First-principles data

HISS predicts that W_Si near the SiO$_2$/Si$_3$N$_4$ interface (1.2 Å into the amorphous SiO2 from interface 2, at a site bonded to 1 N + 3 O) (remark: one site in one model; the same calculation in HSE06 missed its lab check) has a trap energy E$_T$ − E$_V$ for the +1/0 transition, with respect to the a-Si$_3$N$_4$ valence band of 2.04 eV.